Computed values

compound  system  method  pre-kick mean Si-C bond length to the surface [angstrom]  r(Si–H) within the group, before the kick [angstrom]  net charge of the group from Bader analysis before the impulse [e]
4H-SiC(0001) with one H on each top Si atom  recoil ejection of SiH from the surface, SiH recoiling as a unit along the outward normal, bound to the surface by 3 Si–C bonds, its Si initially 1.49 Å below the uppermost atom, 0.98 nm² supercell at 0 K  r2SCAN meta-GGA  1.88  1.49  2.05